monoclinic HfO2(-111) fluorinated to 18.3 F atoms/nm², O atom (bonded to 2 H, and to Hf of the surface; donating an H bond to F) of intact adsorbed H2O, coverage 0.76 per nm² | r2SCAN ΔSCF on r2SCAN+rVV10 geometries (remark: its lab check passed, but had no case like this; the surface is metastable, as it has a lower form; a bond of the surface opens) | O 1s binding energy (referenced to the vacuum level of the adsorbate-free surface, calibrated to one measured line): 540.88 eV | ΔEB(O 1s) relative to the substrate line: 3.05 eV | initial-state O 1s chemical shift referenced to the substrate signal: 0.93 eV | final-state contribution to the O 1s core-level shift relative to the substrate peak: 2.12 eV
hydroxylated α-Al2O3(0001) surface with 15.3 bridging OH groups per nm², surface O atom (bonded to 2 Al, and to Co of the adsorbate; accepting an H bond from O; 0.1 Å below the adsorbate-free surface's top heavy atom) beside the adsorbed product of the step O-H* + CoCp(CO)2 → O-Co(CO)2* + CpH, coverage 0.73 per nm² | HSE06 ΔSCF on r2SCAN+rVV10 geometries (remark: its lab check passed, but had no case like this; the product may have lower forms) | O 1s binding energy (referenced to the vacuum level of the adsorbate-free surface, calibrated to one measured line): 533.47 eV | ΔEB(O 1s) relative to the substrate line: -0.69 eV